Computed values

K3Cl2Br (P3m1) by DFT-LDA (remark: doubtful: it includes the strain energy of another functional's geometry) → energy relative to the P-6m2 order with 38% unlike pairs -2.012 meV/atom